Computed values

formula & space group & system & theory & remark & result \\
\hline
rutile GeO2 & P42/mnm & -0.5% biaxial strain in the (001) plane & GGA-PBE & - & hole eff. mass (directional harmonic avg.) 1.299 m_0 \\
Zr$_2$TiSiO$_8$ & Cmmm & -2% uniaxial strain along [100] & r2SCAN meta-GGA & - & hole eff. mass (directional harmonic avg.) 1.931 m_0; total energy per atom referenced to zero strain 5.302 meV atom⁻¹; stress along the uniaxial loading direction (positive for tension) -7.796 GPa \\
Cs3KRb2Cl3Br3 & Cmm2 & +1.2% biaxial strain in the (010) plane & GGA-PBE & doubtful & hole eff. mass (directional harmonic avg.) 1.697 m_0 \\
YScInN$_3$ & P3m1 & +1.2% shear strain between [11-20] and [0001] & DFT-LDA & doubtful & hole eff. mass (directional harmonic avg.) 0.517 m_0 \\
NaYZr$_2$O$_6$ & Amm2 & at 3 GPa & r2SCAN+D3(BJ) & - & hole eff. mass (directional harmonic avg.) 1.657 m_0 \\
TlAg$_3$Se$_2$ & C2/m & -2.4% biaxial strain in the (001) plane, other dimensions held & WC & doubtful & hole eff. mass (directional harmonic avg.) 0.245 m_0 \\
ordered Mg$_{0.2}$Zn$_{0.8}$O & I$\bar{4}$m2 & +1% biaxial strain in the (110) plane & GGA-PBEsol & - & hole eff. mass (directional harmonic avg.) 0.559 m_0; total energy per atom referenced to zero strain 0.687 meV atom⁻¹; half-trace of the in-plane stress tensor (compression negative) 0.930 GPa \\
Cd$_3$ZnTe$_2$Se$_2$ & Amm2 & -1.2% uniaxial strain along [001] & r2SCAN meta-GGA & - & hole eff. mass (directional harmonic avg.) 0.221 m_0; total energy per atom referenced to zero strain 0.412 meV atom⁻¹; stress along the uniaxial loading direction (positive for tension) -0.314 GPa \\
cesium thallium trichloride (CsTlCl$_3$) & Fm$\bar{3}$m & -1% uniaxial strain along [111] & GGA-PBE & - & hole eff. mass (directional harmonic avg.) 0.649 m_0; total energy per atom referenced to zero strain 0.090 meV atom⁻¹; stress along the uniaxial loading direction (positive for tension) -0.084 GPa \\
sulvanite-type copper tantalum sulfide & - & - & GGA-PBE & - & hole eff. mass (directional harmonic avg.) 0.846 m_0 \\
tetragonal zirconium oxysulfide & P4/nmm & +3% uniaxial strain along [110], other dimensions held & PW91 & - & hole eff. mass (directional harmonic avg.) 0.473 m_0 \\
In$_2$AuCl$_3$ & P$\bar{3}$m1 & - & GGA-PBE & - & hole eff. mass (directional harmonic avg.) 0.577 m_0 \\